DFT results

| compound | case | method | length of its Cl-Si bond to the surface (before the kick) [Å] | Bader charge of the kicked Cl (before the kick) [e] |
|---|---|---|---|---|
| H-terminated Si(100)-(2×1) (one H per dimer atom) after addition of 3.4 HCl per nm² | recoil ejection of Cl from the surface, kick along the outward normal to the Cl atom, which has 1 Cl-Si bond to the surface and is outermost, 1.18 nm² cell at 0 K | r²SCAN | 2.05 | -0.73 |